We ran DD-RSH-CAM on substitutional boron on the oxygen site (BO) in alpha-aluminum(III) oxide in #167 and found that its ZPL (h⁺ capture at q = +2) is 5.36 eV, its relaxation energy for hole capture in charge state +2 is 2.18 eV, its peak emission energy E_em for hole capture at charge +2 (if radiative) is 3.18 eV and its PL FWHM (300 K, hole capture, initial charge +2) is 1.14 eV.
We ran ωB97X-D3(BJ) on gaseous Zr(vinyl)(NMe2)3⁺ (doublet, rearranged, cation of: tris(dimethylamido)(vinyl)zirconium) and found that its zero-point energy correction is 7.798 eV.
We ran PBEsol (partly with r2SCAN force constants) + T-matrix and Boltzmann transport on substitutional zirconium on the aluminum site (ZrAl) in zincblende aluminium antimonide (1×10²⁰ cm⁻³ of defects in the +1 charge state, neglecting phonon-carrier scattering) (remark: the same calculation in r2SCAN missed its lab check on dopants that give free carriers; the defect's scattering is probably a little low) and found that its average phonon-defect scattering rate at 0.5 THz is 0.39 ns⁻¹, its average phonon-defect scattering rate at 1 THz is 17 ns⁻¹, its average phonon-defect scattering rate at 1.5 THz is 130 ns⁻¹, its average phonon-defect scattering rate at 2 THz is 71 ns⁻¹ and its average phonon-defect scattering rate at 3 THz is 17 ns⁻¹.
We ran DD-r2SCAN on the gold–sodium complex (Au_Si–Na_i) in diamond cubic elemental silicon in #227 (most stable configuration of each charge state) and found that its V_rel (q = -1, E_F = VBM) is 17.1 Å³, its relaxation volume in charge state -1 with the Fermi level at the conduction band minimum is 19.9 Å³, its lower bound over defect orientations of the formation energy change per unit tensile biaxial strain in the (001) plane, charge -1, Fermi level at VBM is -136 meV/%, its upper bound over defect orientations of the formation energy change per unit tensile biaxial strain in the (001) plane, charge -1, Fermi level at VBM is -130 meV/%, its strain derivative of the defect formation energy for uniaxial stress along [110] (tensile strain positive), charge state -1, E_F at the VBM, minimum over defect orientations is -96 meV/% and its maximum strain derivative of the defect formation energy over orientations, uniaxial tension along [110], charge state -1, Fermi level at the VBM is -31 meV/%.
We ran HSE06 on r2SCAN geometries on a Ga atom (bonded to 5 O; 3.28 Å from the defect) at interstitial H (charge -1; as H on metal; nearest metals Ga at 1.5 Å, Ga at 2.6 Å, Ga at 2.6 Å, In at 2.9 Å and Zn at 3.2 Å) in amorphous In-Ga-Zn-O (In:Ga:Zn = 1:4:1) (remark: such values missed their lab check; a learned potential made the glass; usually not the lowest form at this charge; includes a lasting rearrangement of the glass) and found that its ⁷¹Ga quadrupolar coupling constant C_Q is -21.0 MHz.
When substitutional gold on the cadmium site (AuCd) in CdMg3Te4 in #215 (chemically ordered alloy) is calculated with r2SCAN+rVV10 with HSE06 band edges (remark: a further charge may be stable; this method missed its lab check), the highest stable defect charge state is 0.00 e and the lower limit of the stable charge states is -1 e.
We ran HISS on an O interstitial near where Al2O3 meets the (0001) face of GaN (2.9 Å deep in amorphous Al2O3, from the N-face GaN(000-1) interface (no. 2), bonded to 2 Al and 1 O (charge 0) or to 4 Al (charge -2)) (remark: one site in one model; shallow levels aren't counted; its depth differs with its charge) and found that its equilibrium trap charge state with the Fermi level at E_v of GaN is 0.00 e and its q(E_F = E_CBM), GaN is -2 e.
We ran HSE06 on r2SCAN geometries on an O atom (bonded to 3 In and 1 Zn; 3.37 Å from the defect) at an O vacancy holding one H (charge +1; as H on metal; the missing O was bonded to 4 In; nearest metals In at 2.0 Å, In at 2.5 Å, In at 2.6 Å, In at 3.4 Å and In at 4.2 Å) in amorphous In-Ga-Zn-O (In:Ga:Zn = 10:1:1) (remark: such values missed their lab check; a learned potential made the glass) and found that its ¹⁷O quadrupolar coupling constant C_Q is 5.08 MHz.
When self-trapped holes (a peroxide at charge +2) in amorphous In-Ga-Zn oxide (In:Ga:Zn = 2:3:1) (within a few Å of a VBM O site, initial bond lengths: O–Ga 1.90 Å, O–Zn 1.96 Å, O–In 2.09 Å) is calculated with DD-PBE0 (remark: a learned potential made the glass; not checked against measurements, and a related check on crystals missed; one site in one model), the E_CBM - E(2+/0) is 2.02 eV and the E(2+/0) - E_VBM is 1.82 eV.
We ran r²SCAN on substitutional copper on the yttrium site (CuY) in yttrium aluminum garnet (Y3Al5O12) (remark: the spin is unsure; this charge state isn't settled) and found that its Cu site-projected magnetic moment inside the PAW augmentation sphere, defect charge -1 is 0.64 μ_B.
When Hf0.5Zr0.5O2 (polar orthorhombic, No. 29) doped with Sr and Nb on 6.25% and 12.5% of the cation sites respectively (0 GPa, one Hf13Zr13Nb4Sr2O64 quasirandom supercell, spatially uniform +P to −P switching, cross-plane oxygen motion through Pbcm) is calculated with PBEsol (remark: the same calculation in r2SCAN+rVV10 missed its lab check; real films switch at far lower fields), the intrinsic E_c from the steepest slope of the path (forward) is 14.1 MV/cm and the E_c,int from the path's maximum slope, backward direction is 16.6 MV/cm.
When CH3 adsorbed on the Si-terminated NiSi2(111) surface pre-covered by 15.6 Ni nm⁻² (A = 1.15 nm²) is calculated with optB88-vdW//rev-vdW-DF2 (remark: the same calculation in rev-vdW-DF2 missed its lab check on clean surfaces), the binding energy to the surface (negative if bound) is -1.78 eV and the change in adsorbate binding energy from the clean surface (positive = weakened, negative = strengthened) is 0.91 eV.